DFT results

Crystal & Case & Method & Remark & log10 of the reverse-reaction rate per second with zero-point vibrational energy correction, 125 °C & log10 of the reverse-reaction rate per second with zero-point vibrational energy correction, 400 °C \\
\hline
Si DB backed by three O atoms near the Si(110)/SiO2 interface & 4.3 Å into the amorphous SiO2 from interface 2, total charge 0, reaction: Si-H + HF → Si-F + H2 & r2SCAN+rVV10 + transition-state theory with a kT/h prefactor & one path at one site in one model; not checked against measurements & -20.1 & -6.4 \\
Si dangling bond back-bonded to three O atoms near the interface of SiO2 on Si0.75Ge0.25(001) strained to Si & 3.6 Å into the amorphous SiO2 from interface 2, total charge 0, reaction: Si-H + NH3 → Si-NH2 + H2 & r2SCAN+rVV10 + transition-state theory with a kT/h prefactor & one path at one site in one model; the products have a lower arrangement; not checked against measurements & -8.6 & 0.4 \\
a regular O atom near the interface of HfO2 on Si(001) & 0.0 Å into the Si from interface 1, the upper (001) face of Si against HfO2, total charge +1, reaction: H in a bond of the channel → H on the interface's O & r2SCAN + transition-state theory with a kT/h prefactor & one path at one site in one model; an end point may not be fully relaxed; the products have a lower arrangement; not checked against measurements & 6.7 & 9.4 \\
Si dangling bond back-bonded to three O atoms near the interface of SiO2 on Si0.5Ge0.5(001) strained to Si & 3.6 Å into the amorphous SiO2 from interface 2, total charge 0, reaction: Si-H + H2O → Si-OH + H2 & HISS + transition-state theory with a kT/h prefactor & one path at one site in one model; an end point may not be fully relaxed; the products have a lower arrangement; not checked against measurements & -14.0 & -2.8 \\